Calculated properties

compound	space group	case	theory	result
trigonal KMnVF6	P312	-3% biaxial strain in the (0001) plane	LDA+U	largest local spin magnetic moment μ_spin 4.539 μB
rhombohedral HfTaV2O6	R3	at 15 GPa	hybrid DFT (HSE06)	largest local spin magnetic moment μ_spin 2.425 μB
rhombohedral MoBiF6	R-3	-	hybrid DFT (HSE06)	largest local spin magnetic moment μ_spin 2.623 μB; median photon energy of the optical transitions 10.35 eV
rhombohedral CrInF6	R-3	-	PBEsol+SOC	largest local spin magnetic moment μ_spin 2.790 μB; maximum absolute site-resolved orbital moment m_orb 0.040 μB